When Se substituting for P (site 4 of 7) in Al6BP7 in R3m (1 in 21) is calculated with r2SCAN+D3(BJ), the calculated largest Eg near the Fermi energy is 1.241 eV and the calculated HOMO-LUMO gap is 0.000 eV.